HSE06 hybrid DFT predicts that Fe_Mo + H adatom pair in a suspended 2H-MoS2 monolayer (remark: such sites, shapes and spins missed their lab check) has a Fe Bader charge, charge state 0 of 0.89 e, a dNN(H–S), q = 0 of 1.35 Å, a perpendicular height of the H atom above the sheet's outermost atomic plane for q = 0 of 1.12 Å, a H Bader charge, charge state 0 of 0.01 e, a total magnetic moment (spin only) in charge state -1 of 2 μ_B and a dNN(Fe–S), q = -1 of 2.22 Å.
r²SCAN+rVV10 gives a top Fe atom (originally bonded to 5 O) carrying 2 acac (the surface has 2 H on its O atoms) on bare α-Fe2O3(01-12) (1.35 nm² cell) (remark: a state may be metastable; crowded by its periodic images) a Bader charge of the Fe atom of 1.89 e, a sum of the Bader charges of the ligands of -1.29 e, a Δz of the Fe atom (positive outward) of 1.20 Å, a shortest bond distance from the Fe atom to the surface of 1.95 Å and a number of unbroken bonds between the Fe atom and the surface of 3.
r²SCAN+rVV10 predicts that Fe on Ga's site in zinc-blende GaSb (F-43m) (remark: this charge state isn't settled) has a net atomic charge of Fe from Bader analysis, defect charge state 0 of 0.55 e.
r2SCAN meta-GGA gives a Fe substitutional on Al in magnesium aluminate spinel a net atomic charge of Fe from Bader analysis, defect charge state +2 of 2.00 e, a net atomic charge of Fe from Bader analysis, defect charge state +1 of 1.83 e, a net atomic charge of Fe from Bader analysis, defect charge state 0 of 1.87 e and a net atomic charge of Fe from Bader analysis, defect charge state -1 of 1.39 e.